Simulation summary

Calculations on N on the Se site in 2H-WSe₂ (2H stacking, experimental cell dimensions, defect charge -1, trigonal C3v configuration) with PBEsol yield a mean distance from N to 3 W neighbours (for the defect's N) of 2.013 Å.